DFT results

| formula | symmetry | theory | remark | calculated energy gap [eV] | lab value |
|---|---|---|---|---|---|
| C18H16N4O | C2/c | DFT-HSE06 | - | 3.7 | - |
| C13H14N4O4 | P-1 | DFT-HSE06 | - | 2.5 | - |
| AgAuIn2O4 | P-6m2 | GW (G0W0@HSE06) | - | 1.6 | - |
| HfSnO4 | I4_1/a | DFT-r2SCAN | - | 3.8 | - |
| Ti3Si2 | P4/mbm | DFT-r2SCAN | - | 0.0 | - |
| NaNi(CO3)2 | R-3 | DFT-HSE06 | - | 0.0 | - |
| ullmannite-type NiSbSe | - | DFT-HSE06 | - | 0.0 | - |
| Ce2YNi2Si2 | R-3m | DFT-r2SCAN | - | 0.0 | - |
| Tl2HgPu3O12 | P-1 | r²SCAN+U | - | 1.6 | - |
| AgCO3 | C2/c | DFT-HSE06 | - | 1.8 | - |
| K4CuNi3F12 | Im-3m | DFT-HSE06 | - | 4.2 | - |
| C17H13BrClNO | P-1 | r²SCAN+rVV10 | - | 2.8 | - |
| K2Be2F7 | C2/m | DFT-HSE06 | - | 0.0 | - |
| Sb2O5 | Pbam | DFT-r2SCAN | - | 0.1 | Sb2O5 (phase not stated): band gap = 3.0 eV (anodic passive film on the metal) |
| Cs2KRhH6 | Fm-3m | DFT-HSE06 | - | 4.1 | - |
| PtIn6Si2O9 | Fm-3m | DFT-HSE06 | - | 2.7 | - |
| Rb3CuF6 | I4/m | DFT-HSE06 | - | 4.3 | - |
| MoFe3 | Pm-3n | DFT-HSE06 | - | 0.0 | - |
| C16H16ClNO4 | Cc | DFT-HSE06 | - | 4.0 | - |
| Cs2LiBiF6 | Fm-3m | DFT-HSE06 | - | 6.3 | - |
| Ba2CoCl6 | P2_1/c | r²SCAN+U+rVV10 | - | 3.2 | - |
| Hg3SnSe2F6 | P-3m1 | DFT-HSE06 | - | 3.5 | - |
| Sm3CoAlS7 | P6_3 | DFT-r2SCAN | 4f levels left out | 0.7 | - |
| KMgCoCl6 | P312 | r²SCAN+U+rVV10 | - | 2.5 | - |